r²SCAN+rVV10 predicts that a wurtzite Al0.67Sc0.33N (0001) film sandwiched between short-circuited RuO2-terminated SrRuO3(001) electrodes (8 cation planes thick, ordered alloy with zigzag chains of the rarer cation, cubic perovskite SrRuO3 strained to fit the film, single domain, at the interface that the polarization points away from) (remark: not checked against measurements; the electrode is strained by up to 6.2%; an electrode reconstructed; an interface reacted) has an areal density of contacts from the film's Sc to the electrode's O of 8.4 per nm², a shortest length of contacts from the film's Sc to the electrode's O of 2.07 Å, a mean length of contacts from the film's Sc to the electrode's O of 2.17 Å, an areal density of contacts from the film's Sc to the electrode's Ru of 7.2 per nm², a shortest length of contacts from the film's Sc to the electrode's Ru of 2.70 Å and a mean length of contacts from the film's Sc to the electrode's Ru of 3.07 Å.